{"compound": "Bi3S6Sb", "space_group": "#7", "method": "DFT-HSE06", "computed band gap [eV]": 0.8}
{"compound": "BaClF3Zn", "space_group": "#36", "method": "DFT-r2SCAN", "bulk modulus [GPa]": 55}
{"compound": "2H-LiNbS2", "space_group": "P63/mmc", "method": "r2SCAN+rVV10", "density [g/cm³]": 4.34, "energy above competing phases [meV/atom]": -66, "cohesive energy [eV/atom]": 5.16}
{"compound": "BaF4Sb4Se8Sr3", "space_group": "#1", "method": "DFT-r2SCAN", "electronic permittivity by r2SCAN": 7.46}
{"compound": "Bi2Ti2O7", "space_group": "Cc", "method": "r2SCANh", "static dielectric constant": 60, "experiment": "Bi2Ti2O7 (Fd-3m): static permittivity 104"}
{"compound": "Au3Ba3Mg", "space_group": "#12", "method": "DFT-r2SCAN", "density [g/cm³]": 7.58, "energy above competing phases [meV/atom]": 18, "cohesive energy [eV/atom]": 3.27, "states at Fermi level [per eV per atom]": 0.66}
{"compound": "(10-10) SbTe2Zn3 surface", "space_group": "#156", "method": "r2SCAN+rVV10", "surface energy [J/m2]": 0.5}
{"compound": "DyScSe3", "space_group": "Pnma", "method": "r2SCANh", "volume [Å³/atom]": 24}
{"compound": "CuHf3ScTe2Zr2", "space_group": "#62", "method": "r2SCAN+rVV10", "magnetic moment [μB/atom]": 0.0}
{"compound": "Ba6O21TaTlZr6", "space_group": "#148", "method": "DFT-r2SCAN", "bulk modulus [GPa]": 165}
{"compound": "AuGeP", "space_group": "#160", "method": "DFT-r2SCAN", "density [g/cm³]": 7.63, "energy above competing phases [meV/atom]": 52, "cohesive energy [eV/atom]": 3.69}
{"compound": "(001) aluminium perrhenate surface", "space_group": "#15", "method": "DFT-r2SCAN", "surface energy [J/m2]": 0.4}
{"compound": "As2Mg4Se3Sn", "space_group": "#119", "system": "temperature: 300", "method": "DFT-r2SCAN", "lattice thermal conductivity in its best direction at 300 K by the Boltzmann equation in r2SCAN [W/(m K)]": 16.21, "mean lattice thermal conductivity with one isotope of each element at 300 K by the Boltzmann equation in r2SCAN [W/(m K)]": 14.50, "share of the heat-carrying phonons' scattering that is by four-phonon collisions at 300 K by the Boltzmann equation in r2SCAN [%]": 13.8, "free path beyond which half of the heat is carried at 300 K by the Boltzmann equation in r2SCAN [nm]": 82.0, "lattice thermal conductivity along a at 300 K by the Boltzmann equation in r2SCAN [W/(m K)]": 16.21, "lattice thermal conductivity along b at 300 K by the Boltzmann equation in r2SCAN [W/(m K)]": 16.21}
{"compound": "CN4NbTi4", "space_group": "#186", "method": "linear response in r2SCAN", "electron-phonon coupling λ": 0.81}
{"compound": "Ga3LiP4Sn", "space_group": "#156", "system": "temperature: 300", "method": "r2SCAN+rVV10", "lattice thermal conductivity along c at 300 K by the Boltzmann equation in r2SCAN [W/(m K)]": 4.97}
{"compound": "Al6La3NaO10Si6Th4", "space_group": "#160", "method": "DFT-r2SCAN", "magnetic moment [μB/atom]": 0.0}